Computed values

We ran HSE06 on Cu3GeTaNb2O11 (C2/c) (temperature: 300) and found that its mean lattice contribution to the thermal conductivity at 300 K with all elements monoisotopic (Boltzmann equation, HSE06) is 3.81 W/(m K), its relative weight of the four-phonon channel in the scattering of phonons that carry heat, from HSE06-based Boltzmann transport at 300 K is 16.8 % and its phonon mean-free-path at a normalised accumulated thermal conductivity of 0.5 at 300 K (Peierls–Boltzmann equation, HSE06) is 28.4 nm.